LDA predicts that YCo3 (#166) (-2.4% (0001) biaxial strain) has a net moment of 0.46 μB per atom. When unstrained YCo3 (R-3m) is measured, the saturation moment per atom is 0.38 μB (crystalline, average Co moment).

HSE06@PBE predicts that an atomically thin sheet of ordered WSe1.5S0.5 (remark: doubtful) has an electron affinity of 3.02 eV.

r2SCAN predicts that L12 TiPd3 has a bulk modulus of 199 GPa.

HSE06@PBE predicts that ordered Ba0.5Sr0.5ZrO3 (#38) has a calculated band gap of 5.14 eV.